DFT results

Ru3Pt2Ag in Cm was studied in r²SCAN, where its lattice constant a equals 14.34 Å, its lattice constant b equals 2.723 Å, its lattice constant c equals 4.779 Å, its density equals 15.11 g/cm³, its mean distance to the nearest neighbour equals 2.635 Å and its β of the conventional cell equals 109.3 °. Within AM05, Zr12V11BiC4 in R3m, #160 is found to have a density of states within about 0.4 eV of the Fermi level of 1.224 states/eV per atom. Within vdW-DF, a (110) slab of BaSrMgIn in F-43m, #216 (5.8 Å film) (remark: doubtful: it includes the strain energy of another functional's geometry) is found to have a surface energy of 0.6 J/m². A (101) slab of Y3PdCu2 in P4/mmm, #123 (9.8 Å film) was studied in HSE, where its work function equals 3.4 eV. A (110) slab of NbRhCuIn in F-43m, #216 (11.1 Å film) was studied in vdW-DF-cx (remark: doubtful: it includes the strain energy of another functional's geometry), where its surface energy equals 2.0 J/m². Within vdW-DF-cx, the (100) surface of AgAl3 in Pmmn (5.8 Å film) is found to have a density of states within about 0.2 eV of the Fermi level of 0.301 states/eV per atom. The (11-20) surface of KCrSeTe in R3m (7.9 Å film) was studied in HSE, where its largest spin moment on one atom equals 3.405 μB. A (001) slab of FeCoNi in Pnma, #62 (7.4 Å film) was studied in r²SCAN, where its density of states within about 0.2 eV of the Fermi level equals 0.643 states/eV per atom, its spin polarisation near the Fermi level equals -37.89 % and its largest spin moment on one atom equals 3.188 μB. Within GGA-PBEsol, a Co substitutional on Cr in a sheet of CrPS3Te (1 in 6) is found to have a net spin moment of the cell of 15 μB and a largest spin moment on one atom of 2.681 μB. K8Na4P2BiSb in Imm2, #44 was studied in HSE, where its theoretical band gap equals 0.7 eV. The (110) surface of CuZnAs in F-43m (8.1 Å film) was studied in r²SCAN (remark: doubtful), where its work function equals 4.5 eV. Within HSE, Na3LiBe4Sb4 in I4mm is found to have a density of 3.974 g/cm³, a mean distance to the nearest neighbour of 2.708 Å, a lattice constant a of 5.850 Å, a lattice constant c of 14.63 Å, a mean distance from Na to its 9 nearest neighbours of 3.228 Å and a mean distance from Li to its 9 nearest neighbours of 2.947 Å. Pt4Ni3Pd3Cu2 in I4/mmm, #139 was studied in GGA-PBEsol, where its volume equals 13 Å³ per atom. Within r²SCAN, a (101) slab of ThFe2Ge2 in I4/mmm, #139 (11.3 Å film) is found to have a mean distance to the nearest neighbour of 2.511 Å, a distance between the film's outermost nuclei of 10.99 Å and a shortest distance between two atoms of 2.397 Å. Within GGA-PBEsol, a Ti substitutional on Hf in HfNbZn2 in P4/mmm, #123 (1 in 8) is found to have a substitution energy of -0.1 eV. In substituting for Ga (next to 4 N) in Ga2AlN2P in P3m1 (1 in 8) was studied in DFT-LDA (remark: doubtful: it includes the strain energy of another functional's geometry), where its substitution energy equals 0.9 eV. A neutral Ga vacancy (site 2 of 3) in Ga5AlN6 in C222, #21 (24-atom cell) was studied in HSE (remark: doubtful), where its net spin moment of the cell equals 1 μB. Ni substituting for Co in CaCo4Cu3O12 in Im-3 (1 in 8) was studied in TM, where its density of states within about 0.4 eV of the Fermi level equals 0.401 states/eV per atom, its spin polarisation near the Fermi level equals -8.06 %, its net spin moment of the cell equals 12.63 μB and its largest spin moment on one atom equals 1.384 μB. Within HSE06+D3(BJ), an Al substitutional on Nb in Zr3NbTe8 in R-3m, #166 (1 in 4) is found to have a substitution energy of 0.8 eV. Sr2UCu2S5 in C2/m, #12 was studied in GGA-PBEsol, where its largest spin moment on one atom equals 1.739 μB. Within rVV10, an isolated sheet of molybdenum dichloride dioxide in Cc, #9 (1 layer) is found to have an electron affinity of 6.0 eV. Within PET-OMAD-S (machine-learned potential), pentacopper silicide in P-62m, #189 is found to have an elastic constant C44 of 49.36 GPa, a Poisson's ratio (Hill average) of 0.349, a longitudinal speed of sound in a polycrystal of 5.007 km/s, a transverse speed of sound in a polycrystal of 2.413 km/s and an elastic Debye temperature of 358.4 K. PtPd3P in C2/m, #12 was studied in PET-MAD-S 1.6 (machine-learned potential), where its formation energy equals -0.4 eV per atom. A (11-20) slab of KZnP in P-6m2, #187 (12.1 Å film) was studied in HSE, where its mean distance to the nearest neighbour equals 2.599 Å, its distance between the film's outermost nuclei equals 11.18 Å and its shortest distance between two atoms equals 2.196 Å.